Relaxed structures from a DFT study of interstitial O at the threading edge (a-type) dislocation in AlN (P63mc)

They can include metastable forms and reference structures, such as a clean host or a free molecule. Learned potentials proposed many of the starting structures, and made any amorphous part.

The defect in the perfect supercell (Al336N336O), relaxed in r2SCAN:
673
Lattice="17.088 -18.8346 0 20.1949 18.8346 0 0 0 9.9566" pbc="T T T"
O 17.614 -17.344 1.172
N 18.622 -14.357 1.889
N 21.748 -14.351 1.88
N 15.519 -14.32 1.885
N 10.868 -11.657 1.885
N 17.086 -11.654 1.888
N 20.197 -11.659 1.883
N 23.303 -11.66 1.883
N 13.967 -11.645 1.885
N 9.318 -8.969 1.884
N 12.423 -8.963 1.884
N 15.533 -8.966 1.885
N 18.642 -8.968 1.885
N 21.749 -8.969 1.884
N 24.856 -8.97 1.883
N 7.769 -6.281 1.882
N 10.874 -6.277 1.883
N 13.982 -6.277 1.884
N 17.089 -6.277 1.884
N 20.196 -6.278 1.884
N 23.302 -6.279 1.884
N 26.408 -6.279 1.884
N 29.515 -6.279 1.884
N 6.22 -3.593 1.88
N 9.325 -3.589 1.882
N 12.431 -3.587 1.883
N 15.537 -3.587 1.884
N 18.643 -3.588 1.884
N 21.748 -3.588 1.884
N 24.854 -3.588 1.884
N 27.96 -3.589 1.884
N 31.067 -3.589 1.885
N 1.578 -0.917 1.89
N 4.676 -0.906 1.875
N 7.776 -0.899 1.88
N 10.88 -0.897 1.882
N 13.985 -0.897 1.883
N 17.09 -0.897 1.883
N 20.195 -0.897 1.884
N 23.3 -0.897 1.884
N 26.405 -0.898 1.885
N 29.511 -0.898 1.885
N 32.615 -0.898 1.887
N 35.725 -0.877 1.888
N 3.137 1.782 1.89
N 6.233 1.794 1.878
N 9.331 1.794 1.881
N 12.433 1.795 1.882
N 15.537 1.794 1.883
N 18.642 1.794 1.883
N 21.746 1.794 1.884
N 24.85 1.794 1.884
N 27.952 1.794 1.885
N 31.048 1.798 1.885
N 34.141 1.791 1.885
N 7.77 4.485 1.882
N 10.877 4.485 1.882
N 13.983 4.485 1.883
N 17.089 4.485 1.883
N 20.194 4.485 1.883
N 23.299 4.484 1.884
N 26.404 4.485 1.884
N 29.508 4.486 1.885
N 32.612 4.489 1.889
N 9.322 7.175 1.883
N 12.429 7.175 1.883
N 15.535 7.176 1.883
N 18.641 7.175 1.883
N 21.747 7.175 1.883
N 24.852 7.174 1.883
N 27.958 7.175 1.884
N 10.874 9.865 1.883
N 13.981 9.865 1.883
N 17.088 9.866 1.883
N 20.194 9.865 1.883
N 23.301 9.864 1.883
N 26.408 9.863 1.883
N 24.858 12.549 1.881
N 15.534 12.556 1.883
N 18.641 12.556 1.883
N 21.748 12.555 1.882
N 17.088 15.244 1.883
N 20.194 15.248 1.88
N 23.31 15.231 1.878
N 16.941 -16.957 2.419
Al 20.195 -15.257 2.463
Al 13.972 -15.243 2.472
Al 12.42 -12.551 2.476
Al 21.75 -12.559 2.472
Al 15.518 -12.529 2.472
Al 18.645 -12.548 2.47
Al 10.871 -9.863 2.474
Al 13.975 -9.855 2.475
Al 17.088 -9.86 2.476
Al 20.196 -9.864 2.473
Al 23.303 -9.867 2.473
Al 26.409 -9.866 2.473
Al 9.322 -7.175 2.473
Al 12.427 -7.171 2.473
Al 15.535 -7.172 2.474
Al 18.643 -7.174 2.474
Al 21.749 -7.175 2.473
Al 24.855 -7.176 2.473
Al 27.962 -7.176 2.473
Al 4.668 -4.493 2.47
Al 7.772 -4.487 2.471
Al 10.877 -4.484 2.472
Al 13.983 -4.483 2.473
Al 17.089 -4.484 2.473
Al 20.195 -4.484 2.473
Al 23.301 -4.485 2.473
Al 26.407 -4.486 2.473
Al 29.514 -4.486 2.474
Al 3.127 -1.812 2.464
Al 6.225 -1.799 2.469
Al 9.328 -1.795 2.471
Al 12.432 -1.794 2.472
Al 15.537 -1.794 2.473
Al 18.642 -1.794 2.473
Al 21.747 -1.794 2.473
Al 24.853 -1.795 2.474
Al 27.958 -1.796 2.474
Al 31.062 -1.797 2.476
Al 34.169 -1.801 2.47
Al 1.595 0.873 2.512
Al 4.686 0.889 2.464
Al 7.78 0.895 2.47
Al 10.881 0.897 2.471
Al 13.985 0.897 2.472
Al 17.089 0.897 2.473
Al 20.194 0.897 2.473
Al 23.298 0.896 2.473
Al 26.402 0.896 2.474
Al 29.501 0.896 2.475
Al 32.589 0.896 2.472
Al 6.216 3.586 2.469
Al 9.324 3.587 2.471
Al 12.43 3.588 2.472
Al 15.536 3.588 2.472
Al 18.641 3.588 2.473
Al 21.746 3.587 2.473
Al 24.851 3.587 2.473
Al 27.955 3.588 2.474
Al 31.059 3.59 2.476
Al 7.769 6.278 2.471
Al 10.876 6.278 2.472
Al 13.982 6.278 2.472
Al 17.088 6.278 2.472
Al 20.194 6.278 2.473
Al 23.299 6.278 2.473
Al 26.405 6.278 2.473
Al 29.51 6.28 2.474
Al 12.428 8.969 2.472
Al 15.535 8.969 2.472
Al 18.641 8.969 2.472
Al 21.747 8.968 2.472
Al 24.854 8.968 2.472
Al 27.961 8.968 2.473
Al 13.98 11.659 2.473
Al 17.088 11.659 2.472
Al 20.195 11.659 2.471
Al 23.302 11.658 2.471
Al 26.411 11.656 2.472
Al 15.533 14.348 2.473
Al 18.643 14.35 2.472
Al 21.751 14.35 2.469
Al 20.202 17.046 2.463
Al 17.057 -15.123 2.585
Al 35.606 0.861 2.584
N 13.97 -15.242 4.373
N 20.197 -15.24 4.361
N 12.422 -12.551 4.376
N 21.75 -12.554 4.372
N 15.524 -12.539 4.373
N 18.644 -12.546 4.37
N 10.872 -9.863 4.374
N 13.977 -9.857 4.374
N 17.087 -9.861 4.375
N 20.196 -9.862 4.373
N 23.303 -9.865 4.373
N 26.409 -9.866 4.372
N 9.323 -7.176 4.372
N 12.428 -7.172 4.373
N 15.535 -7.173 4.373
N 18.642 -7.174 4.373
N 21.749 -7.174 4.373
N 24.855 -7.176 4.373
N 27.961 -7.176 4.373
N 4.67 -4.494 4.369
N 7.774 -4.488 4.37
N 10.878 -4.484 4.372
N 13.984 -4.484 4.373
N 17.09 -4.484 4.373
N 20.195 -4.484 4.373
N 23.301 -4.485 4.373
N 26.407 -4.486 4.373
N 29.513 -4.486 4.373
N 3.13 -1.814 4.36
N 6.226 -1.8 4.369
N 9.329 -1.796 4.37
N 12.432 -1.794 4.372
N 15.537 -1.794 4.372
N 18.642 -1.794 4.373
N 21.747 -1.794 4.373
N 24.853 -1.795 4.373
N 27.958 -1.795 4.374
N 31.063 -1.796 4.375
N 34.167 -1.802 4.369
N 1.599 0.871 4.428
N 4.69 0.888 4.36
N 7.782 0.894 4.369
N 10.882 0.896 4.371
N 13.985 0.897 4.372
N 17.089 0.897 4.372
N 20.194 0.896 4.373
N 23.299 0.896 4.373
N 26.402 0.896 4.374
N 29.504 0.895 4.375
N 32.601 0.897 4.373
N 6.218 3.587 4.37
N 9.325 3.588 4.371
N 12.43 3.588 4.372
N 15.536 3.588 4.372
N 18.641 3.587 4.372
N 21.746 3.587 4.373
N 24.852 3.587 4.373
N 27.956 3.587 4.374
N 31.06 3.588 4.376
N 7.769 6.279 4.372
N 10.876 6.278 4.372
N 13.982 6.278 4.372
N 17.088 6.278 4.372
N 20.194 6.278 4.372
N 23.3 6.278 4.373
N 26.406 6.278 4.373
N 29.512 6.279 4.374
N 12.428 8.969 4.372
N 15.534 8.969 4.372
N 18.641 8.969 4.372
N 21.747 8.968 4.372
N 24.854 8.967 4.372
N 27.962 8.968 4.373
N 13.98 11.658 4.373
N 17.087 11.659 4.372
N 20.194 11.658 4.371
N 23.303 11.657 4.371
N 26.412 11.655 4.371
N 15.531 14.347 4.373
N 18.64 14.348 4.372
N 21.751 14.347 4.37
N 20.19 17.036 4.361
N 17.075 -15.192 4.469
N 35.675 0.88 4.469
Al 17.095 -17.046 4.919
Al 1.57 -0.936 4.943
Al 3.149 1.798 4.943
Al 15.501 -14.322 4.987
Al 18.664 -14.33 4.978
Al 21.754 -14.35 4.959
Al 10.868 -11.656 4.964
Al 17.087 -11.655 4.964
Al 20.199 -11.654 4.963
Al 23.304 -11.659 4.962
Al 13.972 -11.647 4.966
Al 9.319 -8.968 4.962
Al 12.424 -8.963 4.964
Al 15.534 -8.965 4.964
Al 18.642 -8.967 4.963
Al 21.75 -8.967 4.962
Al 24.856 -8.969 4.962
Al 7.769 -6.28 4.961
Al 10.874 -6.277 4.962
Al 13.982 -6.276 4.963
Al 17.089 -6.277 4.963
Al 20.196 -6.278 4.963
Al 23.302 -6.278 4.962
Al 26.408 -6.279 4.962
Al 29.515 -6.28 4.962
Al 6.22 -3.592 4.959
Al 9.325 -3.588 4.96
Al 12.43 -3.587 4.961
Al 15.536 -3.587 4.962
Al 18.642 -3.587 4.962
Al 21.748 -3.588 4.962
Al 24.854 -3.588 4.963
Al 27.96 -3.589 4.963
Al 31.066 -3.59 4.963
Al 4.672 -0.903 4.956
Al 7.776 -0.899 4.959
Al 10.88 -0.897 4.96
Al 13.984 -0.897 4.961
Al 17.09 -0.897 4.962
Al 20.195 -0.897 4.962
Al 23.3 -0.897 4.963
Al 26.405 -0.898 4.963
Al 29.51 -0.898 4.964
Al 32.617 -0.899 4.964
Al 35.722 -0.927 4.978
Al 6.23 1.791 4.958
Al 9.33 1.794 4.96
Al 12.433 1.794 4.961
Al 15.537 1.794 4.962
Al 18.642 1.794 4.962
Al 21.746 1.794 4.962
Al 24.85 1.793 4.963
Al 27.953 1.794 4.964
Al 31.052 1.794 4.966
Al 34.134 1.807 4.987
Al 7.771 4.484 4.96
Al 10.877 4.485 4.961
Al 13.983 4.485 4.961
Al 17.088 4.485 4.962
Al 20.194 4.485 4.962
Al 23.299 4.484 4.962
Al 26.403 4.485 4.963
Al 29.507 4.486 4.964
Al 32.61 4.491 4.964
Al 9.322 7.175 4.961
Al 12.429 7.175 4.961
Al 15.535 7.175 4.962
Al 18.641 7.175 4.962
Al 21.747 7.175 4.962
Al 24.852 7.175 4.962
Al 27.958 7.175 4.963
Al 10.874 9.865 4.962
Al 13.981 9.865 4.962
Al 17.088 9.865 4.962
Al 20.194 9.865 4.961
Al 23.301 9.864 4.961
Al 26.408 9.864 4.962
Al 15.533 12.554 4.962
Al 18.641 12.554 4.961
Al 21.749 12.554 4.96
Al 24.859 12.55 4.96
Al 17.084 15.241 4.963
Al 20.196 15.242 4.959
Al 23.312 15.235 4.958
N 1.563 -0.949 6.821
N 3.157 1.811 6.821
N 17.093 -17.044 6.878
N 15.502 -14.329 6.87
N 18.665 -14.334 6.863
N 21.756 -14.347 6.86
N 10.868 -11.656 6.864
N 13.973 -11.651 6.866
N 17.087 -11.66 6.866
N 20.198 -11.655 6.864
N 23.305 -11.658 6.861
N 9.319 -8.969 6.862
N 12.424 -8.965 6.863
N 15.534 -8.967 6.864
N 18.642 -8.968 6.863
N 21.75 -8.968 6.862
N 24.856 -8.969 6.862
N 7.769 -6.28 6.861
N 10.874 -6.277 6.862
N 13.982 -6.277 6.862
N 17.089 -6.278 6.863
N 20.196 -6.278 6.863
N 23.302 -6.278 6.862
N 26.408 -6.279 6.862
N 29.515 -6.279 6.862
N 6.219 -3.592 6.859
N 9.324 -3.589 6.86
N 12.43 -3.587 6.861
N 15.537 -3.587 6.862
N 18.643 -3.587 6.862
N 21.748 -3.588 6.862
N 24.854 -3.588 6.862
N 27.961 -3.588 6.863
N 31.067 -3.589 6.863
N 4.667 -0.9 6.857
N 7.775 -0.898 6.858
N 10.879 -0.897 6.86
N 13.984 -0.897 6.861
N 17.09 -0.897 6.862
N 20.195 -0.897 6.862
N 23.3 -0.897 6.862
N 26.406 -0.898 6.863
N 29.512 -0.898 6.864
N 32.621 -0.897 6.866
N 35.727 -0.926 6.863
N 6.232 1.794 6.858
N 9.33 1.794 6.86
N 12.433 1.794 6.861
N 15.537 1.794 6.861
N 18.642 1.794 6.862
N 21.747 1.794 6.862
N 24.851 1.794 6.863
N 27.954 1.794 6.864
N 31.056 1.795 6.866
N 34.14 1.81 6.87
N 7.773 4.486 6.86
N 10.878 4.485 6.861
N 13.983 4.485 6.861
N 17.089 4.485 6.861
N 20.194 4.484 6.862
N 23.299 4.484 6.862
N 26.404 4.484 6.863
N 29.508 4.486 6.864
N 32.61 4.49 6.865
N 9.323 7.175 6.861
N 12.429 7.175 6.861
N 15.535 7.175 6.861
N 18.641 7.175 6.861
N 21.747 7.174 6.861
N 24.853 7.174 6.862
N 27.958 7.175 6.863
N 10.875 9.866 6.862
N 13.981 9.865 6.862
N 17.087 9.865 6.861
N 20.194 9.864 6.861
N 23.301 9.863 6.861
N 26.408 9.863 6.861
N 24.858 12.549 6.86
N 15.533 12.554 6.862
N 18.641 12.554 6.861
N 21.749 12.552 6.86
N 17.084 15.242 6.863
N 20.195 15.239 6.86
N 23.31 15.232 6.858
Al 1.621 0.858 7.314
Al 17.084 -15.204 7.379
Al 4.668 -4.492 7.449
Al 7.771 -4.486 7.449
Al 3.118 -1.809 7.448
Al 6.221 -1.797 7.447
Al 9.326 -1.795 7.449
Al 4.68 0.895 7.448
Al 7.779 0.895 7.449
Al 10.881 0.897 7.45
Al 35.69 0.878 7.379
Al 6.221 3.587 7.448
Al 9.325 3.587 7.449
Al 7.77 6.278 7.45
Al 20.195 11.658 7.45
Al 23.303 11.657 7.449
Al 21.752 14.345 7.448
Al 20.207 -15.25 7.452
Al 13.964 -15.238 7.467
Al 12.42 -12.551 7.454
Al 21.752 -12.556 7.451
Al 15.526 -12.541 7.462
Al 18.647 -12.548 7.461
Al 10.871 -9.863 7.452
Al 13.977 -9.858 7.454
Al 17.088 -9.863 7.453
Al 20.197 -9.863 7.453
Al 23.303 -9.866 7.451
Al 26.409 -9.866 7.451
Al 9.322 -7.175 7.451
Al 12.427 -7.172 7.452
Al 15.535 -7.173 7.452
Al 18.642 -7.174 7.452
Al 21.749 -7.175 7.452
Al 24.855 -7.176 7.451
Al 27.962 -7.176 7.451
Al 10.877 -4.484 7.451
Al 13.983 -4.483 7.451
Al 17.089 -4.484 7.452
Al 20.195 -4.484 7.452
Al 23.301 -4.485 7.452
Al 26.407 -4.486 7.452
Al 29.514 -4.486 7.452
Al 12.431 -1.794 7.45
Al 15.537 -1.794 7.451
Al 18.642 -1.794 7.451
Al 21.748 -1.794 7.452
Al 24.853 -1.795 7.452
Al 27.959 -1.795 7.452
Al 31.065 -1.795 7.453
Al 34.171 -1.803 7.461
Al 13.985 0.897 7.451
Al 17.089 0.897 7.451
Al 20.194 0.897 7.451
Al 23.299 0.896 7.452
Al 26.403 0.896 7.452
Al 29.505 0.896 7.454
Al 32.604 0.896 7.462
Al 12.43 3.588 7.45
Al 15.536 3.588 7.451
Al 18.641 3.588 7.451
Al 21.746 3.587 7.451
Al 24.851 3.587 7.452
Al 27.956 3.588 7.453
Al 31.059 3.59 7.454
Al 10.876 6.278 7.45
Al 13.982 6.278 7.451
Al 17.088 6.278 7.451
Al 20.194 6.278 7.451
Al 23.299 6.278 7.451
Al 26.405 6.278 7.452
Al 29.511 6.279 7.453
Al 12.428 8.968 7.451
Al 15.534 8.969 7.451
Al 18.641 8.969 7.451
Al 21.747 8.968 7.45
Al 24.854 8.968 7.451
Al 27.961 8.968 7.452
Al 13.98 11.658 7.451
Al 17.088 11.658 7.451
Al 26.411 11.656 7.45
Al 15.532 14.347 7.452
Al 18.642 14.347 7.45
Al 20.203 17.032 7.452
N 1.66 0.835 9.159
N 17.078 -15.222 9.28
N 4.668 -4.493 9.348
N 7.773 -4.488 9.349
N 10.878 -4.485 9.35
N 3.121 -1.81 9.347
N 6.225 -1.8 9.345
N 9.328 -1.796 9.348
N 12.432 -1.794 9.35
N 4.682 0.893 9.347
N 7.779 0.895 9.348
N 10.881 0.896 9.349
N 35.702 0.893 9.28
N 6.217 3.587 9.348
N 9.324 3.588 9.349
N 12.43 3.588 9.35
N 7.769 6.278 9.35
N 20.195 11.659 9.35
N 23.302 11.658 9.35
N 26.412 11.656 9.35
N 21.749 14.348 9.348
N 20.19 -15.257 9.355
N 13.975 -15.244 9.364
N 12.423 -12.554 9.354
N 15.53 -12.55 9.358
N 18.64 -12.56 9.361
N 21.748 -12.559 9.35
N 10.873 -9.864 9.352
N 13.979 -9.861 9.353
N 17.088 -9.864 9.352
N 20.195 -9.867 9.352
N 23.302 -9.867 9.351
N 26.409 -9.866 9.351
N 9.323 -7.176 9.35
N 12.428 -7.173 9.351
N 15.535 -7.174 9.352
N 18.642 -7.175 9.352
N 21.749 -7.176 9.351
N 24.855 -7.176 9.351
N 27.962 -7.176 9.351
N 13.984 -4.484 9.351
N 17.09 -4.484 9.351
N 20.195 -4.485 9.351
N 23.301 -4.485 9.351
N 26.407 -4.485 9.352
N 29.514 -4.485 9.352
N 15.537 -1.794 9.351
N 18.642 -1.794 9.351
N 21.748 -1.795 9.351
N 24.853 -1.795 9.352
N 27.959 -1.795 9.352
N 31.066 -1.795 9.352
N 34.177 -1.791 9.36
N 13.985 0.897 9.35
N 17.089 0.897 9.351
N 20.194 0.896 9.351
N 23.299 0.896 9.351
N 26.404 0.896 9.352
N 29.508 0.896 9.353
N 32.613 0.897 9.358
N 15.536 3.588 9.35
N 18.641 3.587 9.351
N 21.747 3.587 9.351
N 24.852 3.587 9.351
N 27.957 3.587 9.352
N 31.063 3.589 9.354
N 10.875 6.279 9.35
N 13.982 6.279 9.35
N 17.088 6.278 9.351
N 20.194 6.278 9.351
N 23.3 6.278 9.351
N 26.406 6.278 9.351
N 29.512 6.279 9.352
N 12.428 8.969 9.351
N 15.535 8.969 9.351
N 18.641 8.969 9.35
N 21.747 8.968 9.35
N 24.854 8.968 9.351
N 27.962 8.968 9.351
N 13.981 11.659 9.351
N 17.088 11.66 9.351
N 15.534 14.351 9.352
N 18.643 14.352 9.35
N 20.201 17.05 9.355
Al 17.142 -17.072 9.475
Al 15.537 -14.352 9.935
Al 18.628 -14.367 9.936
Al 21.748 -14.356 9.938
Al 10.869 -11.657 9.942
Al 13.975 -11.654 9.942
Al 17.087 -11.657 9.944
Al 20.196 -11.662 9.941
Al 23.302 -11.662 9.939
Al 9.319 -8.968 9.941
Al 12.425 -8.965 9.941
Al 15.534 -8.967 9.942
Al 18.642 -8.969 9.941
Al 21.749 -8.97 9.941
Al 24.855 -8.97 9.94
Al 7.769 -6.28 9.939
Al 10.875 -6.277 9.94
Al 13.982 -6.277 9.941
Al 17.089 -6.277 9.941
Al 20.196 -6.278 9.941
Al 23.302 -6.279 9.941
Al 26.408 -6.279 9.941
Al 29.515 -6.279 9.941
Al 6.219 -3.592 9.937
Al 9.324 -3.588 9.938
Al 12.43 -3.587 9.94
Al 15.536 -3.587 9.94
Al 18.642 -3.587 9.941
Al 21.748 -3.588 9.941
Al 24.854 -3.589 9.941
Al 27.96 -3.589 9.941
Al 31.068 -3.589 9.941
Al 1.573 -0.885 9.924
Al 4.671 -0.903 9.932
Al 7.775 -0.899 9.937
Al 10.879 -0.897 9.939
Al 13.984 -0.897 9.94
Al 17.09 -0.897 9.94
Al 20.195 -0.897 9.94
Al 23.3 -0.898 9.941
Al 26.406 -0.898 9.941
Al 29.512 -0.898 9.942
Al 32.619 -0.898 9.944
Al 35.736 -0.878 9.935
Al 3.107 1.771 9.925
Al 6.226 1.792 9.936
Al 9.328 1.794 9.938
Al 12.432 1.794 9.939
Al 15.537 1.794 9.94
Al 18.642 1.794 9.94
Al 21.747 1.794 9.941
Al 24.851 1.793 9.941
Al 27.955 1.794 9.942
Al 31.06 1.795 9.943
Al 34.177 1.791 9.935
Al 7.77 4.484 9.938
Al 10.877 4.485 9.939
Al 13.983 4.485 9.94
Al 17.088 4.485 9.94
Al 20.194 4.485 9.94
Al 23.299 4.484 9.941
Al 26.404 4.485 9.941
Al 29.509 4.486 9.942
Al 32.615 4.488 9.947
Al 9.322 7.175 9.939
Al 12.428 7.175 9.94
Al 15.535 7.176 9.94
Al 18.641 7.175 9.94
Al 21.747 7.175 9.94
Al 24.853 7.175 9.94
Al 27.959 7.175 9.941
Al 10.874 9.865 9.94
Al 13.981 9.865 9.94
Al 17.088 9.866 9.94
Al 20.194 9.866 9.939
Al 23.301 9.865 9.939
Al 26.408 9.864 9.94
Al 15.534 12.556 9.94
Al 18.642 12.557 9.939
Al 21.749 12.556 9.938
Al 24.858 12.551 9.938
Al 17.09 15.247 9.94
Al 23.309 15.238 9.937
Al 20.199 15.251 9.938
